First-principles data

Compound & Space group & Case & Functional & Result \\
\hline
(111)-oriented Li₄PbO₄ surface & #63 & terminated by O over 3 Li & DFT-r2SCAN & outer atoms move out from slab middle (O) 0.01 Å \\
(100)-oriented rock salt DySe surface & - & terminated by DySe over DySe & DFT-r2SCAN & outer atoms move out from slab middle (Se) 0.30 Å; outer atoms move out from slab middle (Dy) -0.20 Å \\
In2Te3 & Imm2 & (110) surface, ending in Te over In & r2SCAN+rVV10 & outer atoms move out from slab middle (Te) 0.06 Å \\
(001)-oriented YRuO₄ surface & #14 & terminated by O over Y & DFT-r2SCAN & outer atoms move out from slab middle (O) -0.03 Å \\
(100)-oriented luzonite-type In₀.₂₅Ga₀.₇₅P surface & #215 & terminated by a half layer of Ga over 2 P & DFT-r2SCAN & outer atoms move out from slab middle (Ga) -1.09 Å \\
(100)-oriented Y₃Zn₉Al₂ surface & #71 & terminated by Y₃Zn₉Al₂ over Y₃Zn₉Al₂ & DFT-r2SCAN & outer atoms move out from slab middle (Al) -0.01 Å \\
(101)-oriented UPd₂Ge₂ surface & #139 & terminated by a half layer of U over Pd & DFT-r2SCAN & outer atoms move out from slab middle (U) -0.41 Å \\
(100)-oriented TiMoCu surface & #129 & terminated by TiMoCu over TiMoCu & DFT-r2SCAN & outer atoms move out from slab middle (Ti) -0.10 Å; outer atoms move out from slab middle (Mo) -0.13 Å; outer atoms move out from slab middle (Cu) -0.07 Å \\
Dy2Be2GeO7 & P-421m & (101) surface, ending in Dy over O & DFT-r2SCAN & outer atoms move out from slab middle (Dy) -0.23 Å \\
MgZr2Ti & P4/mmm & (101) surface, ending in half a plane of Ti over Zr & DFT-r2SCAN & outer atoms move out from slab middle (Ti) -0.20 Å \\
(0001)-oriented ZrAuZn₄ surface & #191 & terminated by a half layer of Au over 2 Zn & DFT-r2SCAN & outer atoms move out from slab middle (Au) -0.36 Å \\
(010)-oriented antiferroelectric KCN surface & - & terminated by KCN over KCN & DFT-r2SCAN & outer atoms move out from slab middle (K) -0.05 Å; outer atoms move out from slab middle (C) 0.09 Å; outer atoms move out from slab middle (N) -0.10 Å \\
(101̄1)-oriented SrHg₃ surface & #194 & terminated by Hg over Sr & DFT-r2SCAN & outer atoms move out from slab middle (Hg) -0.13 Å \\
BaBiO(BO₃) & #62 & (101) surface plane, terminated by 2 O over O & DFT-r2SCAN & outer atoms move out from slab middle (O) -0.14 Å \\
SrYAgSe3 & Cmcm & (010) surface, ending in Sr over 2 Se & r2SCAN+rVV10 & outer atoms move out from slab middle (Sr) -0.61 Å \\
NdSBr & P21/c & (10-1) surface, ending in Br over Nd & r2SCAN+rVV10 & outer atoms move out from slab middle (Br) -0.17 Å \\